Sc5SbSe4 (#71); DFT (r2SCAN); electronic DOS in a window of about ±0.2 eV centered on the Fermi energy 0.560 states/eV per atom